Simulation summary

vdW-DF3-opt2 gives MgSn3Zn2O6 (Cm) a calculated widest gap in the density of states around EF of 1.606 eV and a calculated HOMO-LUMO gap of 1.606 eV.
BEEF-vdW gives Cu incorporated on the Co sublattice (Cu_{Co}) in MgLaCoAl2 (P4/mmm) (1 in 8) (remark: doubtful: it includes the strain energy of another functional's geometry) a substitution energy of 1.09 eV.
PET-OMat-S (machine-learned potential) gives a (1 1 1)-oriented surface of L12 Fe3Ni (Pm-3m) (8.0 Å film) a surface formation energy of 2.24 J/m^2.
rVV10 predicts that a 2D sheet of P2S3 (Pmn21) (1 layer) has a cleavage energy Ecl of 0.25 J/m^2.
PBEsol gives Se incorporated on the As sublattice (Se_{As}) (next to 4 In) in In3AlP2As2 (P3m1) (1 in 8) a calculated widest gap in the density of states around EF of 0.331 eV and a calculated HOMO-LUMO gap of 0.000 eV.
r²SCAN predicts that Cr incorporated on the Ru sublattice (Cr_{Ru}) in Ru2B3 (P63/mmc) (1 in 16) has a density of states within about 0.4 eV of the Fermi energy of 0.214 states/eV per atom.
r²SCAN predicts that a neutral Rh monovacancy (V_{Rh}) (14-fold site) in Ti2NbRh3 (P4/mmm) (24-atom cell) has a density of states within about 0.4 eV of the Fermi energy of 0.758 states/eV per atom.
r²SCAN predicts that C incorporated on the N sublattice (C_{N}) (next to 3 Mg and 3 Ta) in Mg4Ta3MnN8 (R-3m) (1 in 16) has a unit cell dimension a of 6.174 Å, a unit-cell parameter c of 15.22 Å, an average distance from the impurity site to the 6 nearest atoms of 2.179 Å and a relative change in volume per atom of 0.790 %.
PBEsol gives N substituting for O (site 1 of 4) in Ba2SrCr2O8 (R3m) (1 in 16) a density of states within about 0.4 eV of the Fermi energy of 0.355 states/eV per atom, a near-EF spin polarization of 82.33 %, a net magnetic moment of the simulation cell (spin only) of 3 μB and a largest atomic spin magnetic moment of 0.801 μB.
DD-RSH-CAM predicts that Ag incorporated on the vanadium sublattice (Ag_{V}) in HfV2O7 (Pa-3) (1 in 8) has a calculated widest gap in the density of states around EF of 4.710 eV, a calculated HOMO-LUMO gap of 4.710 eV, a net magnetic moment of the simulation cell (spin only) of 2 μB and a largest atomic spin magnetic moment of 0.829 μB.
EV93 gives a neutral native As interstitial (As_{i}) in In5AlAs6 (Pm) (24-atom cell) a calculated HOMO-LUMO gap of 0.000 eV.
r²SCAN gives Sn substituting for Sb in InGa3N2Sb2 (C2) (25% Sn) a unit cell dimension a of 11.62 Å, a cell parameter along the b axis of 5.387 Å, a unit-cell parameter c of 5.575 Å, an average distance from the impurity site to the 4 nearest atoms of 2.675 Å and a relative change in volume per atom of 0.362 %.